First-principles data

Q: What does r2SCAN on r2SCAN+rVV10 geometries give for the 180° ferroelectric domain wall on (100) in tetragonal Pb0.667Sr0.333TiO3 (single random configuration of 180 sites) (remark: not checked against measurements; its three steps pass no Sr)?
A: The average domain wall migration barrier per unit area for a one-step advance of a flat wall is 27 mJ/m².

Task: estimate the PBEsol on r2SCAN+rVV10 geometries result for the 180° domain wall on (100) in tetragonal PbTi0.667Zr0.333O3 (one random arrangement of 180 sites) (remark: not checked against measurements; the walls aren't all flat; the path didn't fully converge).
Answer: average domain wall migration barrier per unit area for a one-step advance of a flat wall 50 mJ/m²

Q: What does r2SCAN on r2SCAN+rVV10 geometries give for the (11-20)-plane 180° domain wall of wz-Al0.833Lu0.167N (armchair domain wall, single random-alloy snapshot (240 sites)) (remark: not checked against measurements; the path didn't fully converge)?
A: The average domain wall migration barrier per unit area for a one-step advance of a flat wall is 254 mJ/m².

Task: estimate the r2SCAN on r2SCAN+rVV10 geometries result for the (11-20)-plane 180° domain wall of wz-Al0.833Gd0.167N (armchair domain wall, single random-alloy snapshot (240 sites)) (remark: not checked against measurements; the path didn't fully converge).
Answer: average domain wall migration barrier per unit area for a one-step advance of a flat wall 244 mJ/m²

Q: What does LDA on r2SCAN+rVV10 geometries give for the (10-10)-plane 180° domain wall of wz-Al0.833Mg0.083Hf0.083N (zigzag-type IDB*, one random solid-solution snapshot, N = 216 sites) (remark: not checked against measurements; the path didn't fully converge)?
A: The average domain wall migration barrier per unit area for a one-step advance of a flat wall is 344 mJ/m².

Task: estimate the LDA on r2SCAN+rVV10 geometries result for the 180° ferroelectric domain wall on (100) in tetragonal PbTi0.750Zr0.250O3 (single random configuration of 180 sites) (remark: not checked against measurements; may not be converged with the cell's length).
Answer: average domain wall migration barrier per unit area for a one-step advance of a flat wall 68 mJ/m²

Task: estimate the LDA on r2SCAN+rVV10 geometries result for the 180° domain wall on (10-10) in wurtzite Al0.574Zn0.213Ti0.213N (the zigzag inversion boundary IDB*, one random arrangement of 216 sites) (remark: not checked against measurements; the path didn't fully converge).
Answer: average domain wall migration barrier per unit area for a one-step advance of a flat wall 306 mJ/m²

Task: estimate the HSE06 on r2SCAN+rVV10 geometries result for the (10-10)-plane 180° domain wall of wz-Al0.417In0.583N (zigzag-type IDB*, one random solid-solution snapshot, N = 216 sites) (remark: not checked against measurements; the path didn't fully converge).
Answer: average domain wall migration barrier per unit area for a one-step advance of a flat wall 512 mJ/m²

Q: What does LDA on r2SCAN+rVV10 geometries give for the (10-10)-plane 180° domain wall of wz-Al0.833Mg0.083Ti0.083N (zigzag-type IDB*, one random solid-solution snapshot, N = 216 sites) (remark: not checked against measurements; the path didn't fully converge)?
A: The average domain wall migration barrier per unit area for a one-step advance of a flat wall is 369 mJ/m².

Q: What does HSE06 on r2SCAN+rVV10 geometries give for the 180° ferroelectric domain wall on (100) in tetragonal PbTi0.833Hf0.167O3 (single random configuration of 180 sites) (remark: not checked against measurements; may not be converged with the cell's length)?
A: The average domain wall migration barrier per unit area for a one-step advance of a flat wall is 76 mJ/m².